Computed values

We ran RPBE//rev-vdW-DF2 on the reaction Ir(EtCp)(chd)* → Ir(cyclo[CH2CHCHCHCHCH])(EtCp)* + H* on Ir(111) precovered with 1.2 (EtCp) per nm² (1.61 nm² cell, chd: 1,3-cyclohexadiene) (remark: the reactant is unbound in this method, so this means little) and found that its activation energy from the adsorbed reactant is 0.22 eV. We ran RPBE//rev-vdW-DF2 on transfer of the cyclic CCHCHCHCH ligand from adsorbed Rh(cyclo[CCHCHCHCH])(C2H4)2 to the Rh(100) surface, giving Rh(C2H4)2* and cyclo[CCHCHCHCH]* (remark: an adsorbate's ring lies on the surface, and has nearly left its metal; the saddle has no imaginary mode on a rigid slab) and found that its activation energy from the adsorbed reactant is 0.47 eV. We ran r2SCAN+rVV10//rev-vdW-DF2 on Mo(CH2CHCH2)4* → Mo(CH2CHCH2)3* + CH2CHCH2* on NH/Mo(110) (NH precoverage = 9.1 nm⁻²) (1.75 nm² cell) (remark: the same calculation in rev-vdW-DF2 missed its lab check on clean surfaces' barriers; the layer rearranges into a higher form than its reference, and a lower one may exist; the layer has a lower arrangement that the search missed) and found that its activation energy from the adsorbed reactant is 0.55 eV.